Simulation summary

the gas-phase dissociative electron attachment e⁻ + LaO(OH) → LaO + OH⁻ was studied in CCSD(T)//ωB97X-D3(BJ) (remark: not checked against measurements), where its thermochemical reaction threshold ΔE(0 K) equals 2.87 eV.

A carbon substitutional next to a gold substitutional in diamond cubic Si (charge -1, spin 1, about C3v symmetry, nucleus: Si with 4 Si at 2.35 to 2.37 Å, 3.82 Å from the atom with the most spin, mean of 6 alike) was studied in r2SCAN on HSE06 geometries (remark: the isotropic part lacks core polarization), where its A_iso(²⁹Si) equals -12.2 MHz and its ²⁹Si dipolar hyperfine coupling T (A∥ = a_iso + 2T) equals -1.80 MHz.